Within rev-vdW-DF2//r2SCAN+rVV10, the etch step (*N)2(*NH)SiH + HF(g) + H2O(g) → (*N)(*NH)SiHF + *NH + H2O(g) (HF breaking the Si-N back bond (to *N), with H2O as the proton's relay) on β-Si3N4(0001) with 6.0 Si-H and 6.0 NH per nm² (1.50 nm² cell) (remark: not checked against measurements; a better way to the gas may need less) is found to have a desorption energy of the gaseous product of 0.28 eV.

The etch step (*O)2SiCl2 + HCl(g) + H2O(g) → (*O)SiCl3 + *OH + H2O(g) (HCl breaking the Si-O back bond, with H2O as the proton's relay; once the site has reacted with 1 HCl) on α-cristobalite SiO2(101) with 4.9 Cl per nm² (1.63 nm² cell) was studied in HSE06-D3(BJ)//r2SCAN+rVV10 with a CCSD(T) cluster correction (remark: not checked against measurements; a better way to the gas may need less), where its desorption energy of the gaseous product equals 0.49 eV.